DFT results

Calculations on GeO2, doped with 10^18 cm⁻³ Al, grown at 1100 °C with anion share 1 with r2SCAN yield a Fermi energy at 300 K of 0.118 eV, a log10 of the solubility limit in cm⁻³ of 20.61 and a chemical-potential supersaturation of -1.46 eV. Calculations on a cubic AlN crystal with 10^16 magnesium atoms per cubic centimeter, grown at 1100 °C and anion share 0.8 in a hydrogen ambient of 10^−1 bar and subsequently heat-treated at 800 °C with r2SCAN (remark: hydrogen from H2 or its compound with the anion, whichever gives it the lower chemical potential) yield a Fermi energy at 300 K of 0.302 eV and a chemical-potential supersaturation of -0.949 eV. Calculations on ZnO grown in a hydrogen ambient (10^0 bar, 1100 °C, anion share 1) with Na at a doping level of 10^16.5 cm⁻³ and given a post-growth anneal at 900 °C with HSE (33% exact exchange) defect energies in mass-action equations (remark: hydrogen from H2 or its compound with the anion, whichever gives it the lower chemical potential) yield a Fermi energy at 300 K of 0.447 eV, a log10 of the solubility limit in cm⁻³ of 18.12 and a chemical-potential supersaturation of -0.752 eV. With r2SCAN, we obtain for a cubic GaN crystal with 10^15.8 magnesium atoms per cubic centimeter, grown at 900 °C and anion share 1 in a hydrogen ambient of 10^0 bar and subsequently heat-treated at 900 °C (remark: hydrogen from H2 or its compound with the anion, whichever gives it the lower chemical potential) a Fermi energy at 300 K of 0.250 eV and an acceptor energy level of 0.127 eV.